DFT results

compound & space group & case & theory & remark & result & experiment \\
\hline
Zr5Sb4 & P63/mcm & - & PBEsol & - & DOS within ~0.4 eV of EF 0.590 states/eV per atom & - \\
low quartz (SiO2) & - & substitutional iridium impurity at the silicon site, substitution level 1/9 & r²SCAN & - & substitution energy 10.24 eV & - \\
YRh2Zn4 & P42/mnm & - & PBEsol & - & volume per atom 15.9 Å^3/atom & - \\
Ni2AuZn & P4/mmm & - & PBEsol & - & net magnetic moment μ 0.13 μ_B/atom & - \\
Sr2Pt3AuGe4 & P-4m2 & neutral Pt vacancy (5-fold site), 30-atom cell & r2SCAN+SOC & - & DOS within ~0.4 eV of EF 0.416 states/eV per atom & - \\
NbIr4Al5(101) & P4/mmm & 8.7-Å-thick slab & rVV10 & - & work function φ 4.46 eV & - \\
ordered W0.2Mo0.8S0.8Se1.2 & - & substitutional arsenic impurity at the sulfur site (site 4 of 4) in a sheet, 25% As substitution & r²SCAN & doubtful & work function φ 5.80 eV & - \\
Cu2FeAlO4 & P-3m1 & (10-10) surface, 7.3 Å film & r²SCAN & - & ionization potential (IP) 4.87 eV & - \\
B11 TiAg & P4/nmm & (101) surface, 10.8 Å film & rMS-RPBEl & doubtful: it includes the strain energy of another functional's geometry & E_surf 1.71 J m-2 & - \\
AlSCl & P21/m & neutral H interstitial, 48-atom cell, from the pure elements & LDA & doubtful: it includes the strain energy of another functional's geometry & formation enthalpy 1.91 eV & - \\
Pb3Sn2S5 & C2/m & substitutional phosphorus impurity at the sulfur site (next to 6 Pb), substitution level 1/15 & PBEsol & - & calculated highest occupied to lowest unoccupied eigenvalue gap 0.000 eV & - \\
SrAgAl6 & P4/mmm & Cu substituting for Ag, 1 in 4 & mBEEF & doubtful: it includes the strain energy of another functional's geometry & substitution energy -0.24 eV & - \\
Fe3Ir & Pmmn & (100) surface, 4.0 Å film & PBEsol & - & work function φ 5.08 eV & - \\
ordered K0.5Na0.5TlO & Cm & substitutional zinc impurity at the thallium site (site 1 of 2), substitution level 1/12 & WC & doubtful: it includes the strain energy of another functional's geometry & substitution energy 0.30 eV & - \\
Cr6GaGe & Pm-3 & substitutional zinc impurity at the gallium site, substitution level 1/4 & r2SCAN+SOC & doubtful: it includes the strain energy of another functional's geometry & substitution energy 0.80 eV & - \\
zircon (ZrSiO4) & - & - & RS-DDH & - & calculated largest gap near EF 7.290 eV; calculated highest occupied to lowest unoccupied eigenvalue gap 7.290 eV & band gap = 6.5 eV (body-centred tetragonal, approximate experimental value) \\